First-principles data

CaCu2 in Imma
functional: DFT-PBEsol
frequency of the lowest Γ-point optical mode (negative values denote imaginary frequencies): 100.9 cm⁻¹

Fe7CoN2 in I4/mmm
functional: DFT (r2SCAN)
frequency of the lowest Γ-point optical mode (negative values denote imaginary frequencies): 105.7 cm⁻¹